Formula  System  Theory  Remark  Result
amorphous GaZnO_x (Ga/Zn = 2/1)  Ga atom (bonded to 5 O at 1.87 to 2.25 Å), defect-free, quenched sample 2  r²SCAN with semicore states  such values missed their lab check; a learned potential made the glass  ⁷¹Ga NMR quadrupolar coupling parameter C_Q 11.4 MHz
a-InGaZnO4 model prepared by cooling at 270 K/ps  Ga atom (bonded to 4 O; 3.09 Å from the defect) at interstitial H (charge -1; as H on metal; nearest metals Ga at 1.7 Å, In at 2.0 Å, In at 2.7 Å, Ga at 3.1 Å and Ga at 3.1 Å)  HSE06 on r²SCAN geometries  such values missed their lab check; a learned potential made the glass; usually not the lowest form at this charge  ⁷¹Ga NMR quadrupolar coupling parameter C_Q 15.5 MHz
amorphous GaZnO_x (Ga/Zn = 1/1)  Ga atom (bonded to 4 O; 3.11 Å from the defect) at an O vacancy holding one H (charge +1; as H on metal; the missing O was bonded to 2 Ga and 1 Zn; nearest metals Zn at 1.9 Å, Ga at 2.1 Å, Ga at 2.2 Å, Ga at 3.2 Å and Zn at 3.2 Å)  r²SCAN  such values missed their lab check; a learned potential made the glass  ⁷¹Ga NMR quadrupolar coupling parameter C_Q 18.0 MHz; EFG tensor asymmetry 0.78
a-InGaZnO (In:Ga:Zn = 1:2:1)  Ga atom (bonded to 4 O; 3.14 Å from the defect) at interstitial H (charge +1; as a hydroxyl; nearest metals Zn at 2.4 Å, Zn at 2.5 Å, Zn at 2.7 Å, Ga at 3.1 Å and Ga at 3.1 Å)  r²SCAN  such values missed their lab check; a learned potential made the glass  ⁷¹Ga NMR quadrupolar coupling parameter C_Q 35.1 MHz; EFG tensor asymmetry 0.28
amorphous GaZnO_x (Ga/Zn = 5/1)  Ga atom (bonded to 5 O; 3.75 Å from the defect) at an O vacancy (charge 0; the missing O was bonded to 2 Ga and 1 Zn; nearest metals Ga at 1.6 Å, Ga at 1.8 Å, Zn at 2.5 Å, Ga at 3.0 Å and Ga at 3.3 Å)  LAK on r²SCAN geometries  such values missed their lab check; a learned potential made the glass  ⁷¹Ga NMR quadrupolar coupling parameter C_Q -16.1 MHz
amorphous InGaO_x (In/Ga = 1/2)  Ga atom (bonded to 5 O; to 4 O without the defect; 3.83 Å from the defect) at interstitial H (charge -1; as a hydroxyl; nearest metals Ga at 2.5 Å, In at 2.6 Å, Ga at 2.7 Å, In at 2.7 Å and In at 3.5 Å)  HSE06 on r²SCAN geometries  such values missed their lab check; a learned potential made the glass; metals trap two of the electrons, and in HSE06 such forms are almost never as stable as charge +1; includes a lasting rearrangement of the glass  ⁷¹Ga NMR quadrupolar coupling parameter C_Q 11.6 MHz
a-InGaZnO (In:Ga:Zn = 1:3:2)  Ga atom (bonded to 5 O; 2.63 Å from the defect) at interstitial H (charge +1; as a hydroxyl; nearest metals Zn at 2.4 Å, Zn at 2.5 Å, In at 2.6 Å, Ga at 2.6 Å and In at 2.7 Å)  r²SCAN  such values missed their lab check; a learned potential made the glass  ⁷¹Ga NMR quadrupolar coupling parameter C_Q -8.6 MHz; EFG tensor asymmetry 0.53
Ga2O3 with an amorphous structure  Ga atom (bonded to 5 O at 1.88 to 2.01 Å) (the highest in coupling of 3 such), defect-free, quenched sample 3  r²SCAN  such values missed their lab check; a learned potential made the glass  ⁷¹Ga NMR quadrupolar coupling parameter C_Q 18.8 MHz; EFG tensor asymmetry 0.76
a-InGaZnO (In:Ga:Zn = 2:1:1)  Ga atom (bonded to 4 O at 1.82 to 1.94 Å), defect-free, quenched sample 5  HSE06 on r²SCAN geometries  such values missed their lab check; a learned potential made the glass  ⁷¹Ga NMR quadrupolar coupling parameter C_Q -21.9 MHz
amorphous In-Ga-Zn oxide (In:Ga:Zn = 1:4:1)  Ga atom (bonded to 5 O; 3.99 Å from the defect) at interstitial H (charge -1; as H on metal; nearest metals Zn at 1.6 Å, Ga at 1.8 Å, Ga at 2.7 Å, Ga at 3.4 Å and Ga at 3.4 Å)  LAK on r²SCAN geometries  such values missed their lab check; a learned potential made the glass; usually not the lowest form at this charge  ⁷¹Ga NMR quadrupolar coupling parameter C_Q 19.1 MHz
a-InGaZnO (In:Ga:Zn = 3:2:1)  Ga atom (bonded to 5 O; 2.80 Å from the defect) at interstitial H (charge -1; as a hydroxyl; nearest metals Zn at 2.3 Å, Ga at 2.5 Å, In at 2.7 Å, In at 2.7 Å and In at 2.7 Å)  r²SCAN  such values missed their lab check; a learned potential made the glass; it may ionize in a larger cell; metals trap two of the electrons, and in HSE06 such forms are almost never as stable as charge +1; includes a lasting rearrangement of the glass  ⁷¹Ga NMR quadrupolar coupling parameter C_Q 16.4 MHz; EFG tensor asymmetry 0.44
a-InGaZnO (In:Ga:Zn = 3:1:2)  Ga atom (bonded to 4 O; 3.84 Å from the defect) at interstitial H (charge +1; as a hydroxyl; nearest metals Zn at 2.5 Å, In at 2.5 Å, Zn at 2.7 Å, In at 2.8 Å and Ga at 3.5 Å)  r²SCAN  such values missed their lab check; a learned potential made the glass; includes a lasting rearrangement of the glass  ⁷¹Ga NMR quadrupolar coupling parameter C_Q -18.5 MHz; EFG tensor asymmetry 0.63
a-InGaZnO (In:Ga:Zn = 1:1:4)  Ga atom (bonded to 4 O; 3.82 Å from the defect) at an O vacancy (charge +2; the missing O was bonded to 2 In and 2 Zn; nearest metals Zn at 2.4 Å, In at 2.4 Å, In at 2.4 Å, Zn at 2.9 Å and Zn at 3.4 Å)  r²SCAN  such values missed their lab check; a learned potential made the glass  ⁷¹Ga NMR quadrupolar coupling parameter C_Q -9.4 MHz; EFG tensor asymmetry 0.67
a-InGaZnO (In:Ga:Zn = 1:3:6)  Ga atom (bonded to 4 O; 2.56 Å from the defect) at interstitial H (charge -1; as a hydroxyl; nearest metals Zn at 2.4 Å, Zn at 2.5 Å, Zn at 2.6 Å, Ga at 2.6 Å and Zn at 3.0 Å)  HSE06 on r²SCAN geometries  such values missed their lab check; a learned potential made the glass; metals trap two of the electrons, and in HSE06 such forms are almost never as stable as charge +1; includes a lasting rearrangement of the glass  ⁷¹Ga NMR quadrupolar coupling parameter C_Q 16.7 MHz
a-InGaZnO (In:Ga:Zn = 4:2:3)  Ga atom (bonded to 4 O at 1.79 to 1.89 Å), defect-free, quenched sample 1  r²SCAN  such values missed their lab check; a learned potential made the glass  ⁷¹Ga NMR quadrupolar coupling parameter C_Q 15.7 MHz; EFG tensor asymmetry 0.72
a-InGaZnO (In:Ga:Zn = 3:1:1)  Ga atom (bonded to 5 O; to 4 O without the defect; 3.50 Å from the defect) at interstitial H (charge -1; as a hydroxyl; nearest metals In at 2.7 Å, In at 2.8 Å, In at 2.9 Å, In at 3.0 Å and Zn at 3.1 Å)  LAK on r²SCAN geometries  such values missed their lab check; a learned potential made the glass; metals trap two of the electrons, and in HSE06 such forms are almost never as stable as charge +1; includes a lasting rearrangement of the glass  ⁷¹Ga NMR quadrupolar coupling parameter C_Q 20.9 MHz